Task: estimate the r²SCAN+rVV10 result for a free-standing (011) slab of monoclinic (P21/c) HfO2 with 8 cation layers (adsorbate density 3 HF/37 Å² on each face) (remark: not checked against measurements; sensitive to the arrangement of H; the k-mesh can miss a band edge).
Answer: average bulk-based EA of the two surfaces 3.27 eV

Task: estimate the one-shot HSE06 on r²SCAN+rVV10 orbitals and geometries result for a free-standing ZrO2 slab (parent phase: tetragonal P42/nmc, orientation: (101), cation layers: 10) (orientation given in the axes of a 3.6 × 3.6 × 5.2 Å cell, both faces clean) (remark: not checked against measurements; the k-mesh can miss a band edge).
Answer: average bulk-based EA of the two surfaces 2.48 eV

Task: estimate the one-shot HSE06 on r²SCAN+rVV10 orbitals and geometries result for a free-standing (110) film of 6 cation layers cut from tetragonal (P42/nmc) Hf0.5Zr0.5O2 (indexed on a 3.6 × 3.6 × 5.2 Å cell, Hf and Zr in alternate planes, in-plane lattice relaxed, with areas as cut, bare) (remark: not checked against measurements; the k-mesh can miss a band edge).
Answer: average bulk-based EA of the two surfaces 2.95 eV